DFT results

Task: estimate the r2SCAN+rVV10 result for a hafnium adatom on gold (111).
Answer: adatom–Au bond length (shortest) at the lowest-barrier diffusion transition state 2.51 Å, z_TS − z_top(clean) for the lowest-barrier hop 1.67 Å, q_Bader at the saddle point of the easiest hop 1.61 e and adatom local spin magnetic moment, magnitude, by Hirshfeld analysis at the saddle of the minimum-barrier hop 0.00 μ_B